First-principles data

[r²SCAN] BaRuIrGe₂ [I4̄m2], neutral Ru vacancy, simulation box of 25 atoms: average DOS within approximately ±0.4 eV of the Fermi level = 0.414 states/eV per atom
[r²SCAN] Pd₃Se [Cmcm], (100) surface plane, slab thickness = 7.7 Å: vacuum work function = 4.22 eV
[r2SCAN+SOC] Ti₅Ru₆Sb [Immm], (001) surface plane, slab thickness = 19.6 Å: vacuum work function = 4.67 eV
[HISS] Cs₂AuMnBr₆ [I4/mmm]: orientationally averaged effective hole mass (harmonic average) = 0.371 m_0, maximum local spin moment = 4.183 μ_B